transition-state theory on optB88-vdW//r2SCAN+rVV10 (no better than guessing on published processes) run on bare Mo(110) versus amorphous Si3N4 with 4.3 NH2 and 4.3 NH per nm², initial uptake of Mo(CO)6 after the inhibitor butylamine (100 Pa; a full layer wherever it stays), precursor at 10 Pa (remark: r2SCAN+rVV10 missed its lab check on sticking probabilities; first steps on ideal surfaces, not a film's selectivity; one patch of a glass that a learned potential made; the slab has a lower form; this approach missed its lab check on selectivity; uptake on Si3N4 may be too low) finished: log10 of the ratio of the uptake rate on Mo(110) to that on Si3N4 at 150 °C = -37.6